Simulation summary

According to r2SCAN+rVV10 on rescaled r2SCAN geometries, interstitial Ar in cubic molybdenum (Im-3m) (p(Ar) = 1 bar, compound formation neglected) (remark: not checked against measurements) has a log₁₀ ceq (dissolved Ar atoms per host atom, T = 100 °C) of -179.9, a log₁₀ ceq (dissolved Ar atoms per host atom, T = 400 °C) of -102.6 and a log₁₀ ceq (dissolved Ar atoms per host atom, T = 800 °C) of -66.8. According to r2SCAN, interstitial Ar in TiN (Fm-3m) (Ar takes a site of N and pushes that atom out, under 1 bar of Ar, if no compound forms) (remark: not checked against measurements; the small cell strains the interstitial, raising its energy) has a log₁₀ ceq (dissolved Ar atoms per host atom, T = 100 °C) of -206.0, a log₁₀ ceq (dissolved Ar atoms per host atom, T = 400 °C) of -116.9 and a log₁₀ ceq (dissolved Ar atoms per host atom, T = 800 °C) of -75.5.